r²SCAN predicts that a neutral vacancy on the N sublattice (VN) in rhombohedral MgTaN2 (space group R-3m) (under nitrogen-rich conditions) has a formation energy E_f of 3.23 eV.
HSE gives a neutral vacancy on the O sublattice (VO) in monoclinic MgScAlO4 (space group P2/m) (under oxygen-rich conditions) a formation energy E_f of 6.31 eV.